Computed values

crystal & symmetry & case & method & result \\
\hline
YPdZn (10-10) surface & P-62m, no. 189 & 18.7 Å film & r²SCAN+D3(BJ) & work function Φ 3.17 eV \\
Nb$_6$Mo (100) surface & C2/m, no. 12 & 15.3 Å film & HSE06 hybrid DFT & DOS within ~0.2 eV of E$_F$ 0.947 states/eV per atom \\